DFT results

## vacancy-compensated La-doped Pca2₁ ZrO2, La on 6.25% of cation sites and vacancies on 1.56% of O sites, (111) layer biaxially strained by +1%, one Zr30La2O63 quasirandom cell, no configurational averaging
LDA results
remark: not checked against measurements
unit-cell edge length a: 5.256 angstrom
unit-cell parameter b: 5.061 angstrom
unit-cell parameter c: 5.095 angstrom

## layered hexagonal (held flat) GaN, clamped to the wurtzite phase's (0001) plane at +1% biaxial strain
LDA results
remark: not checked against measurements
unit-cell edge length a: 3.184 angstrom
unit-cell parameter c: 4.913 angstrom